compound	space group	theory	remark	magnetic moment [μ_B/atom]
Ag2HfI6	Fdd2	r2SCAN+rVV10	-	0.0
Mg3WO6	R-3	r2SCAN meta-GGA	-	0.0
Lu2CdSe4	Imma	r2SCAN+rVV10	-	0.0
CaTi2O5	Pmmn	r2SCAN meta-GGA	-	0.0
La27BiAs26	Pm-3m	r2SCAN+rVV10	-	0.0
GaHf2AsS2	P-4m2	r2SCAN meta-GGA	-	0.0
Li2CO3·H2O	P2_1/c	r2SCAN+rVV10	-	0.0
ZnAlON	Pmc2_1	r2SCAN meta-GGA	-	0.0
Ra3SnO	Imma	HSE06 hybrid DFT	-	0.0
Mn2InN	P6_3/mmc	GGA-PBEsol	-	0.0
MgSi2B12	Pbam	HSEsol	-	0.0
Li3Pd2H3	P6_3/mmc	r2SCAN meta-GGA	-	0.0
YB3C3	Cmme	r2SCAN meta-GGA	-	0.0
Ca2PbSnSe4	Imm2	r2SCAN+rVV10	-	0.0
LiSr2SiCl	P63/mmc	r2SCAN+rVV10	-	0.0
Ca2NiO3Br	P4/nmm	r2SCAN+rVV10	the magnetic order is undecided	0.1